DFT results

| Crystal | Space group | Method | E_surf [J m⁻²] |
|---|---|---|---|
| (151) Zr3Al6Ge surface | Cmmm | r2SCAN meta-GGA | 1.38 |
| (11-20) Hf3Ta2Si3B surface | P63/mcm | r2SCAN meta-GGA | 2.43 |